- NbMnB (P-62m): PBEsol+DMFT at 600 K with a fixed double counting magnetic-ion contribution to the states at the poorer edge of the DMFT gap (0 if there is no gap or a wide band sets it) 0.00 %
- Co₃Rh₈Ga₅ (Pm3̄m), double counting: fixed, kelvin: 600: PBEsol+DMFT at 600 K with a fixed double counting magnetic-ion contribution to the states at the poorer edge of the DMFT gap (0 if there is no gap or a wide band sets it) 0.00 %